GGA-PBE run on Ga₃PAs₂ (P3m1), (112̄0)-oriented surface, 5.9 Å film finished: electron affinity = 4.73 eV
optB88-vdW run on NbLiO₃, (101̄1) slab, about 9 Å thick, with S for the outermost O finished: electron affinity = 4.54 eV
HSE run on SnPtSe4 (P2/c), sheet, 1 layer finished: electron affinity = 4.38 eV
DFT-LDA run on MgGaInO₄ (R3m), (112̄0)-oriented surface, 8.5 Å film finished: electron affinity = 4.66 eV
PBE+D3(BJ) run on GeSiP₂ (Cm), two-dimensional structure, 1 layer finished: electron affinity = 4.10 eV
HSE06@PBE run on BN (P6̄m2), two-dimensional structure, 3 layers finished: electron affinity = 0.84 eV [observed: BN (cubic, F-43m): electron affinity -0.3 eV]
r²SCAN run on TiO2(B) (C2/m), (100) surface, 17.3 Å film finished: electron affinity = 4.61 eV [observed: TiO2 (phase not stated): electron affinity 3.9 eV]
GGA-PBE run on BAl₂P₂As (Imm2), (100)-oriented surface, 5.5 Å film finished: electron affinity = 5.09 eV
GGA-PBE run on LaSO (Cmce), (110)-oriented surface, 8.1 Å film finished: electron affinity = 1.85 eV
HSE06@PBE run on In2SeS (P63mc), sheet, 2 layers (remark: doubtful) finished: electron affinity = 4.59 eV
GGA-PBEsol run on CdBaAsF (P4/nmm), (100)-oriented surface, 8.8 Å film finished: electron affinity = 2.59 eV
r²SCAN run on Rb2PtC2 (P-3m1), (11-20) surface, 8.2 Å film finished: electron affinity = 1.68 eV
r2SCAN+D3(BJ) run on In₄TeSeS₂ (Pm), two-dimensional structure, 1 layer (remark: doubtful) finished: electron affinity = 4.07 eV
GGA-PBE run on W₃SeS₅, two-dimensional structure (remark: doubtful) finished: electron affinity = 3.97 eV
GGA-PBE run on pyrite-type CdSe₂ (Pa3̄), (001)-oriented surface, 6.7 Å film finished: electron affinity = 4.26 eV
GGA-PBE run on BaH2 (Pnma), (001) surface, 3.9 Å film finished: electron affinity = 1.26 eV
HSE run on rock-salt SnTe, (001)-oriented surface, 9.4 Å film finished: electron affinity = 3.68 eV [observed: SnTe (cubic, Fm-3m): electron affinity 4.5 eV (298 K)]
GGA-PBEsol run on GaIn₂P₂As (Imm2), (010)-oriented surface, 12.3 Å film finished: electron affinity = 4.07 eV
GGA-PBEsol run on LiBC (P63/mmc), (11-20) surface, 4.1 Å film finished: electron affinity = 3.53 eV
PW91 run on In₂SbBi (R3m), (112̄0)-oriented surface, 9.5 Å film finished: electron affinity = 3.76 eV
r²SCAN run on CuPt-type GaInP₂, (112̄0)-oriented surface, 8.0 Å film finished: electron affinity = 3.97 eV
revPBE+D3 run on AuNaSe (P6₃/mmc), (112̄0)-oriented surface, 4.4 Å film finished: electron affinity = 2.78 eV
r2SCAN+D3(BJ) run on ScGa3C3 (P-6m2), (11-20) surface, 6.9 Å film finished: electron affinity = 3.32 eV
GGA-PBEsol run on BaNaP (P6̄2m), (101̄0)-oriented surface, 6.8 Å film finished: electron affinity = 2.09 eV